Simulation summary

C2H6Zn (space group P21/c) by r²SCAN+D3(BJ) -> distance from zinc to the closest atom in its first coordination shell 1.927 Å, longest Zn–X distance (X = first-shell neighbor) 1.931 Å
FeZn13 intermetallic (space group C2/m) by r2SCAN -> distance from zinc to the closest atom in its first coordination shell 2.499 Å, longest Zn–X distance (X = first-shell neighbor) 3.124 Å